Relaxed structures from a DFT study of these cases:
- B on Si's site with added H near the interface of Si3N4 on Si(001)
- B on Si's site near the interface of Si3N4 on Si(001)

They can include metastable forms and reference structures, such as a clean host or a free molecule. Learned potentials proposed many of the starting structures, and made any amorphous part.

A periodic cell (H18N72Si163), relaxed in r2SCAN:
253
Lattice="11.5491 0 0 0 11.5491 0 0.5542 0.4135 28.1478" pbc="T T T"
N 6.854 3.538 0.036
Si 6.577 8.956 0.043
N 11.402 5.044 0.093
N 6.569 10.644 0.13
H 0.088 6.013 0.27
N 4.033 3.962 0.461
N 4.16 0.234 0.566
Si 9.724 0.463 0.801
Si 9.745 8.47 0.95
Si 9.928 4.554 0.986
Si 2.474 3.482 1.144
Si 5.632 3.809 1.219
Si 2.55 11.534 1.231
Si 2.814 7.727 1.332
Si 5.645 11.419 1.412
Si 5.216 7.837 1.546
Si 9.968 2.366 2.232
Si 2.115 5.668 2.356
Si 9.771 6.387 2.381
Si 5.881 5.81 2.521
Si 9.64 10.198 2.477
Si 5.984 1.921 2.582
Si 2.158 9.645 2.57
Si 2.261 1.816 2.701
Si 5.712 9.68 2.931
Si 8.028 2.154 3.736
Si 0.173 6.041 3.725
Si 0.197 2.137 3.806
Si 7.873 6.041 3.784
Si 0.097 9.874 3.778
Si 3.956 5.767 3.895
Si 7.827 9.838 3.948
Si 4.134 1.925 4.06
Si 3.83 9.73 4.217
Si 0.166 4.088 5.143
Si 7.92 4.065 5.136
Si 0.155 0.209 5.214
Si 7.884 0.254 5.234
Si 0.154 7.916 5.161
Si 7.842 7.88 5.25
Si 4.029 3.919 5.31
Si 3.931 7.696 5.32
Si 3.988 0.112 5.496
Si 9.794 0.156 6.623
Si 2.053 4.01 6.591
Si 5.999 4.016 6.571
Si 9.806 4.025 6.558
Si 2.011 7.831 6.629
Si 5.91 7.829 6.599
Si 9.792 7.843 6.574
Si 2.004 0.181 6.708
Si 5.994 0.164 6.688
Si 2.028 2.125 8.015
Si 5.945 2.123 7.985
Si 9.779 2.106 7.972
Si 2.042 5.916 7.98
Si 5.94 5.923 7.958
Si 9.789 5.929 7.96
Si 2.056 9.746 8
Si 5.944 9.736 7.986
Si 9.78 9.747 7.983
Si 3.997 2.112 9.333
Si 3.997 5.938 9.309
Si 7.846 5.935 9.318
Si 4.004 9.744 9.34
Si 7.843 2.095 9.355
Si 11.68 2.109 9.386
Si 11.695 5.91 9.354
Si 7.844 9.711 9.364
Si 11.702 9.717 9.374
Si 3.994 4.043 10.696
Si 7.826 4.045 10.702
Si 4.008 7.816 10.739
Si 4.004 11.689 10.651
Si 7.779 11.675 10.667
Si 11.709 11.677 10.673
Si 11.706 4.036 10.757
Si 7.815 7.794 10.766
Si 11.712 7.79 10.772
Si 9.738 11.676 11.935
Si 9.748 4.073 12.046
Si 2.106 11.682 12.024
Si 2.112 4.048 12.109
Si 5.896 4.034 12.08
Si 9.758 7.775 12.099
Si 5.86 11.621 12.085
Si 2.107 7.792 12.154
Si 5.886 7.796 12.179
Si 9.745 2.074 13.217
Si 5.866 2.063 13.343
Si 9.654 9.778 13.299
Si 2.15 2.07 13.362
Si 2.045 9.775 13.425
Si 5.756 9.714 13.547
Si 2.163 5.89 13.63
Si 5.868 5.864 13.606
Si 9.756 5.899 13.558
Si 11.675 2.096 14.499
Si 7.848 1.991 14.551
Si 11.566 9.824 14.623
Si 7.803 9.715 14.702
Si 4.024 2.113 14.815
Si 7.815 5.818 14.949
Si 11.723 5.886 14.91
Si 3.704 9.768 15.123
Si 4.039 5.828 15.198
Si 11.609 0.281 15.922
Si 7.876 11.693 15.956
Si 7.894 3.712 16.096
Si 11.71 3.805 16.079
Si 11.661 7.951 16.084
Si 4.014 0.276 16.238
Si 7.835 7.853 16.157
Si 4.022 3.738 16.582
Si 4.07 7.817 16.604
Si 1.712 9.595 16.634
H 9.684 9.766 17.248
Si 9.722 0.646 17.333
Si 9.828 3.141 17.31
Si 1.924 0.512 17.35
Si 9.753 8.267 17.382
Si 6.069 11.686 17.435
Si 6.094 8.482 17.573
Si 6.213 3.191 17.67
Si 1.824 3.408 17.71
N 1.711 10.511 18.124
N 3.361 7.454 18.217
N 6.163 10.122 18.223
H 0.601 7.575 18.424
N 6.337 1.534 18.491
N 1.574 1.795 18.486
N 9.856 4.03 18.88
N 1.376 4.614 18.906
N 6.025 7.399 18.938
N 6.712 4.307 18.957
H 6.881 10.127 18.962
Si 1.885 7.601 19.106
H 6.875 7.019 19.331
N 4.142 5.122 19.428
Si 4.505 6.825 19.431
Si 9.98 11.125 19.49
Si 8.283 4.069 19.681
Si 9.846 8.694 19.698
N 11.165 9.833 19.721
Si 11.388 4.336 19.752
Si 1.281 10.241 19.774
Si 0.781 1.445 20.055
N 8.742 10.072 20.137
Si 6.469 1.693 20.241
Si 5.445 4.294 20.203
Si 2.539 5.041 20.169
N 2.223 8.952 20.185
N 10.684 0.902 20.26
H 10.037 1.68 20.357
N 1.894 6.583 20.479
N 7.88 2.623 20.635
N 0.516 3 20.644
N 5.148 2.713 20.708
N 1.624 11.623 20.791
H 3.999 10.252 20.913
N 9.24 7.755 21.022
N 8.438 5.056 21.098
H 6.115 8.693 21.073
N 4.292 7.205 21.189
N 11.023 5.158 21.27
Si 2.715 7.853 21.371
N 6.046 0.591 21.536
Si 8.334 9.229 21.627
N 5.813 5.083 21.704
H 6.572 5.753 21.688
Si 9.623 6.171 21.706
N 3.041 4.515 21.768
N 6.616 9.246 21.767
N 4.015 10.477 21.909
Si 8.33 3.605 22.01
Si 11.278 3.552 22.037
Si 4.927 1.824 22.169
Si 4.319 5.747 22.208
Si 2.68 11.563 22.214
N 3.204 1.659 22.342
Si 5.721 10.614 22.314
N 9.827 2.83 22.397
H 11.533 8.856 22.493
Si 2.526 3.194 22.787
H 11.026 11.618 22.795
N 11.287 8 22.979
N 2.38 8.186 22.951
N 0.852 3.092 23.199
N 8.969 9.556 23.246
N 9.323 6.417 23.444
N 8.01 3.818 23.72
N 5.465 2.059 23.827
Si 1.125 7.484 23.818
Si 9.826 8.096 23.831
N 2.114 10.915 23.775
N 10.904 11.546 23.805
N 8.249 0.972 23.867
Si 9.141 2.438 23.912
N 4.235 6.011 23.912
N 1.388 5.849 24.04
N 6.079 10.855 24.019
H 4.436 7.947 24.209
Si 2.681 9.308 24.215
Si 9.244 11.101 24.185
N 3.118 3.592 24.33
Si 6.614 0.911 24.459
Si 8.409 5.33 24.497
H 0.614 5.357 24.48
N 4.301 8.864 24.628
Si 2.839 5.259 24.729
Si 12.017 2.794 24.822
Si 0.817 11.585 24.76
N 7.063 6.315 24.892
Si 5.506 5.677 25.017
N 10.316 2.535 25.075
Si 4.476 2.833 25.057
N 1.419 8.487 25.215
Si 5.556 9.788 25.275
N 1.314 1.53 25.52
N 10.125 8.42 25.542
N 5.244 4.174 25.786
N 11.969 4.144 25.872
N 8.83 10.856 25.863
N 9.123 4.884 26.03
N 11.924 10.74 26.128
N 6.593 1.029 26.201
Si 11.701 9.059 26.216
N 3.937 1.764 26.305
Si 10.341 3.746 26.254
N 6.999 8.854 26.279
Si 6.787 7.093 26.45
Si 8.841 9.24 26.35
N 2.82 5.378 26.473
N 4.751 10.597 26.512
N 5.203 6.553 26.568
Si 2.317 1.747 26.933
Si 8.015 0.402 27.042
Si 5.042 0.655 26.992
H 4.025 10.067 26.974
Si 1.426 4.612 27.148
Si 4.447 5.096 27.067
H 10.341 3.266 27.635
Si 8.585 5.084 27.694
N 7.802 6.59 27.697
Si 12.015 11.089 27.81
N 9.047 1.347 27.907
N 2.061 3.212 27.925
H 2.988 8.31 28.047
N 11.628 9.254 27.994
N 2.047 11.909 27.983
H 7.748 2.984 28.129
H 8.4 7.316 28.081
N 8.862 9.007 28.057
